With DFT (PBEsol), we obtain for the band of the symmetric N-H stretch of weakly hydrogen-bonded NH2 bonded to Si (one mode per cell) at the reacting site after the step N-H* + Hf(NMe2)4 → N-Hf(NMe2)3* + HNMe2 on (0001)-oriented β-Si$_3$N$_4$ with 6.0 NH$_2$ and 6.0 NH surface species per nm² (1.5 nm² cell) (remark: not checked against measurements; the product may have lower forms; rough, from few k-points) a per-cell infrared absorption intensity summed over x and y in the surface plane of 200 km/mol.
With rev-vdW-DF2, we obtain for the band of the Ru-Ti stretch of Ti bonded to three Cl and Ru (mixed with the Ti-Cl stretch of Cl bonded to two Ru and Ti; one mode per cell) at the reacting site after the step TiCl4 → TiCl3* + Cl* on clean Ru(0001) (1.0 nm² cell) (remark: not checked against measurements; the product may have lower forms) an I$_{IR}$ per cell (E ⊥ surface) of 0.9 km/mol.
With DFT (PBEsol), we obtain for the band of the Si-O stretch of O bonded to Hf and Si (mixed with the Hf-O stretch of O bonded to Hf and Si; one mode per cell) at the reacting site after the step O-H* + HfCl4 → O-HfCl3* + HCl on α-cristobalite SiO2(101) with 4.9 single silanols per nm² (1.6 nm² cell) (remark: not checked against measurements; the product may have lower forms; rough, from few k-points) a per-cell infrared absorption intensity summed over x and y in the surface plane of 240 km/mol.
Calculations on the band of the C-C stretch of CH3 bonded to C (mixed with the rock of CH3 bonded to N; the highest in wavenumber of 3 such; one mode per cell) at the reacting site after the step Hf(NEtMe)4 → Hf(NEtMe)3* + NEtMe* on adsorbate-free Ge(100) with tilted dimers in a p(2×2) arrangement (1.3 nm² cell) with r2SCAN+rVV10 (remark: not checked against measurements; the product may have lower forms) yield an I$_{IR}$ per cell (E ⊥ surface) of 0.3 km/mol.
With rev-vdW-DF2, we obtain for the band of the Mo-O stretch of O bonded to Ir and Mo (one mode per cell) at the reacting site after the step MoOCl4 → MoOCl3* + Cl* on clean Ir(111) (1.0 nm² cell) (remark: not checked against measurements; the product may have lower forms) an I$_{IR}$ per cell (E ⊥ surface) of 0.1 km/mol.
Calculations on the band of the C-C stretch of CH bonded to two C and Co (the lower in wavenumber of 2 such; one mode per cell) at the reacting site after the step CoCp(CO)2 → Co(C5H5)(CO)* + CO* on clean Mo(110) (1.1 nm² cell) with rev-vdW-DF2 (remark: not checked against measurements; the product may have lower forms) yield an I$_{IR}$ per cell (E ⊥ surface) of 1.0 km/mol.
With r2SCAN+rVV10, we obtain for the band of the O-H stretch of weakly hydrogen-bonded OH bonded to three La (the lower in wavenumber of 2 such; one mode per cell) at the reacting site before the step O-HfCl3* + H2O → O-HfCl2(OH)* + HCl (earlier: HfCl4 binds at O-H and loses Cl as HCl) on hydroxylated hexagonal La$_2$O$_3$(0001) surface with 10.0 OH/nm² (1.2 nm² cell) (remark: not checked against measurements; one of several forms of this termination) an I$_{IR}$ per cell (E ⊥ surface) of 27 km/mol.
Calculations on the band of the O-H stretch of hydrogen-bonded OH bonded to two Zn (one mode per cell) at the reacting site before the step O-H* + O-WF5* → (O)2WF4* + HF (earlier: WF6 binds at O-H and loses F as HF) on a-InGaZnO$_4$ surface at a coverage of 6.9 OH/nm² (1.2 nm² cell) with r2SCAN+rVV10 (remark: not checked against measurements; one small patch, and a learned potential made the glass) yield an I$_{IR}$ per cell (E ⊥ surface) of 60 km/mol.